{"compound": "YTaN2O", "space_group": "Pmc21", "method": "MS-B86bl", "remark": "doubtful: it includes the strain energy of another functional's geometry", "E_f [eV atom⁻¹]": -1.81}